Computed values

| crystal | symmetry | system | functional | remark | formation energy [eV] |
|---|---|---|---|---|---|
| trigonal TiHf$_2$CN$_2$ | P$\bar{3}$m1, No. 164 | neutral V$_{\mathrm{Hf}}$ defect, 24-atom supercell, referenced to the pure elements | DFT (PBE) | - | 5.30 |
| trigonal Mo$_4$S$_5$Se$_3$ | P3m1, No. 156 | neutral V$_{\mathrm{S}}$ defect (site 5 of 5), 36-atom supercell, referenced to the pure elements | PET-OMat-S (machine-learned potential) | doubtful: it includes the strain energy of another functional's geometry | 2.95 |
| trigonal GaInN$_2$ | P3m1, No. 156 | neutral V$_{\mathrm{In}}$ defect, 36-atom supercell, -1% in-plane biaxial strain, (0001)-oriented in the ordered crystal's frame, pure-element reservoirs | PET-OMat-S+D3(BJ) (machine-learned potential) | - | 6.20 |
| trigonal TaHf$_2$C$_3$ | P$\bar{3}$m1, No. 164 | neutral V$_{\mathrm{C}}$ defect (next to 3 Hf and 3 Ta), 24-atom supercell, referenced to the pure elements | AM05 | doubtful: it includes the strain energy of another functional's geometry | 1.23 |
| cubic VGe$_3$ | Pm$\bar{3}$n, No. 223 | neutral H$_{\mathrm{i}}$ defect, supercell of 32 atoms, under germanium-rich conditions | DFT-LDA | doubtful: it includes the strain energy of another functional's geometry | 0.35 |
| trigonal SnSi$_3$C$_2$Ge$_2$ | P3m1, No. 156 | neutral Ge$_{\mathrm{Sn}}$ defect, 32-atom supercell, referenced to the pure elements | DFT (PBE) | doubtful: it includes the strain energy of another functional's geometry | -0.31 |
| trigonal AlBNP | P3m1, No. 156 | neutral H$_{\mathrm{i}}$ defect, 36-atom supercell, referenced to the pure elements | PBE+D3 | doubtful: it includes the strain energy of another functional's geometry | -0.61 |
| Li2SbNbO6 | R-3 | neutral Li vacancy, 40-atom cell, from the pure elements | r2SCAN meta-GGA | doubtful: it includes the strain energy of another functional's geometry | 5.51 |
| rhombohedral ZnGaInO$_4$ | R3m, No. 160 | neutral V$_{\mathrm{O}}$ defect (next to 1 Ga and 3 Zn), 28-atom supercell, referenced to the pure elements | MACE-MPA-0 (machine-learned potential) | - | 4.61 |
| trigonal AlGa$_5$P$_6$ | P3m1, No. 156 | neutral P$_{\mathrm{Ga}}$ defect (site 2 of 5), 36-atom supercell, referenced to the pure elements | PBEsol+D3(BJ) | doubtful: it includes the strain energy of another functional's geometry | 2.57 |
| orthorhombic Si$_3$GeO$_8$ | Cmmm, No. 65 | neutral Ge$_{\mathrm{Si}}$ defect (site 1 of 2), 24-atom supercell, referenced to the pure elements | DFT (PBE) | - | 3.24 |
| Ni2Al5 | C2/m | neutral Al vacancy (next to 8 Al and 5 Ni), 28-atom cell, Ni-rich | TPSS | doubtful: it includes the strain energy of another functional's geometry | 0.57 |
| orthorhombic PtSi | Pnma, No. 62 | neutral V$_{\mathrm{Si}}$ defect, supercell of 32 atoms, under silicon-rich conditions | DFT (PBEsol) | - | 0.99 |
| hexagonal close-packed Ru | - | neutral H$_{\mathrm{i}}$ defect, 36-atom supercell, referenced to the pure elements | rev-vdW-DF2 | doubtful: it includes the strain energy of another functional's geometry | 0.50 |
| tetragonal Si$_2$GeSn | P$\bar{4}$m2, No. 115 | neutral Si$_{\mathrm{Sn}}$ defect, 32-atom supercell, referenced to the pure elements | DFT (PBEsol) | - | -0.26 |
| hexagonal WNbB$_4$ | P$\bar{6}$m2, No. 187 | neutral V$_{\mathrm{Nb}}$ defect, 48-atom supercell, referenced to the pure elements | DFT (PBEsol) | doubtful: it includes the strain energy of another functional's geometry | 5.23 |
| alpha-LiGaO2 | R-3m | neutral Li vacancy, 28-atom cell, from the pure elements | DFT-LDA | - | 5.22 |
| Al2PAs | P-4m2 | neutral O interstitial, 32-atom cell, from the pure elements | RPBE | doubtful: it includes the strain energy of another functional's geometry | -1.23 |
| L12 Pt$_3$Mn | - | neutral Pt$_{\mathrm{Mn}}$ defect, supercell of 32 atoms, under manganese-rich conditions | DFT (PBE) | - | 2.23 |
| tetragonal NbTiSr$_2$O$_6$ | P4/mmm, No. 123 | neutral V$_{\mathrm{O}}$ defect (next to 1 Nb and 1 Ti), 30-atom supercell, referenced to the pure elements | DFT-LDA | - | 6.74 |
| LaYO3 | P3m1 | neutral La vacancy, under +2% of biaxial strain in the (0001) plane, 30-atom cell, from the pure elements | DFT (PBEsol) | - | 12.62 |
| monoclinic Al$_2$In$_2$P$_3$As | Pm, No. 6 | neutral V$_{\mathrm{Al}}$ defect (next to 1 As and 3 P), 32-atom supercell, referenced to the pure elements | DFT (PBEsol) | - | 3.00 |
| monoclinic Ge$_3$Si | C2/m, No. 12 | neutral V$_{\mathrm{Si}}$ defect, +1% biaxial (11$\bar{2}$0) strain, 32-atom supercell, Si-rich conditions | MACE-MPA-0 (machine-learned potential) | - | 1.94 |
| trigonal Hf$_2$S$_3$Se | P3m1, No. 156 | neutral V$_{\mathrm{S}}$ defect (site 2 of 3), 24-atom supercell, referenced to the pure elements | DFT (PBEsol) | doubtful: it includes the strain energy of another functional's geometry | 4.02 |